Simulation summary

According to r2SCAN meta-GGA, cubic V$_6$RuGa [Pm$\bar{3}$] has a shear modulus μ of 91.2 GPa, a Young's modulus of elasticity of 239 GPa, a Poisson's ratio σ of 0.31, a theoretical density of 7.42 g cm⁻³, a modulus of hydrostatic compression of 212 GPa and a universal anisotropy factor A$_U$ of 0.26.
According to r2SCAN meta-GGA, cubic MoFeSn [F$\bar{4}$3m] has a calculated smallest direct gap including spin–orbit coupling (SOC) of 0.72 eV.
At the r2SCAN meta-GGA level, Mg3Pt2Al [Fd-3m] shows an Al quadrupolar coupling constant C$_Q$ (absolute value) of 7.25 MHz and a frequency of the uppermost Al NQR line of 2.17 MHz.
According to r2SCAN+U+rVV10, orthorhombic Cr$_3$Cl$_5$F [Cmmm] has an E$_{form}$ of -1.52 eV per atom.
At the r2SCAN+rVV10 shifted to the HSE06 gap level, monoclinic C$_{11}$H$_{15}$FN$_2$O$_5$ [C2] shows a refractive index n (λ → ∞) of 1.62, an ε$_{inf}$ of 2.64, an optical constant n at 589 nm of 1.65, a Δn (long-wavelength limit) of 0.143, a birefringence at 589 nm of 0.171 and a constringence of 32.
At the r2SCAN meta-GGA level, tetragonal Y$_2$CoAl$_4$Si$_2$ [I4/mmm] shows an E$_{form}$ of -0.64 eV per atom.
According to r2SCAN+rVV10, monoclinic GaTe [C2/m] has a m$_e$*[010] of 0.15 m0, a m$_e$* along a of 0.32 m0 and an electron effective mass perpendicular to the ab plane of 1.2 m0.
At the r2SCAN+rVV10 level, orthorhombic ordered Ba$_{0.5}$Ca$_{0.5}$Te [Pmmn] shows an E$_{form}$ of -1.98 eV per atom.
According to r2SCAN shifted to the HSE06 gap, monoclinic Fr$_2$Na$_2$IrO$_4$ [C2/m] has a refractive index n (λ → ∞) of 2.01, an ε$_{inf}$ of 4.04, an optical constant n at 589 nm of 2.15, a Δn (long-wavelength limit) of 0.128, a birefringence at 589 nm of 0.162 and a direct absorption onset at α = 1 μm⁻¹ of 2.17 eV.
According to r2SCAN+U, triclinic Ag$_3$HgVO$_4$ [P1] has a ⟨q$_{Bader}$⟩(Ag) of 0.51 e, a ⟨q$_{Bader}$⟩(Hg) of 0.48 e, a ⟨q$_{Bader}$⟩(V) of 2.24 e and a ⟨q$_{Bader}$⟩(O) of -1.07 e.
According to r2SCAN meta-GGA, orthorhombic CuGe$_2$SiAs$_4$ [Fmm2] has a 3d-projected local density of states at the Fermi level per eV per copper atom of 0.062, a 4s-projected local density of states at the Fermi level per eV per germanium atom of 0.17, a 4p-projected local density of states at the Fermi level per eV per germanium atom of 0.19, a 3p-projected local density of states at the Fermi level per eV per silicon atom of 0.070, a 4s-projected local density of states at the Fermi level per eV per arsenic atom of 0.043 and a 4p-projected local density of states at the Fermi level per eV per arsenic atom of 0.19.
At the r2SCAN meta-GGA level, CeFeRhSi2 [I-4m2] shows a mean atoms-in-molecules (AIM) basin volume for Ce of 19.1 Å^3, a mean atoms-in-molecules (AIM) basin volume for Fe of 13.4 Å^3, a mean atoms-in-molecules (AIM) basin volume for Rh of 19.2 Å^3 and a mean atoms-in-molecules (AIM) basin volume for Si of 15.2 Å^3.